crystal & system & method & remark & segregation energy ΔE_seg from a bulk Al substitutional site (negative if bound) [eV] \\
\hline
gallium impurity at the CSL Σ9 (221)[1-10] symmetric tilt boundary in fcc aluminum & substituting for Al 3.9 Å from the boundary plane, one solute atom per 0.96 nm² & r2SCAN & this method missed its lab check & -0.02 \\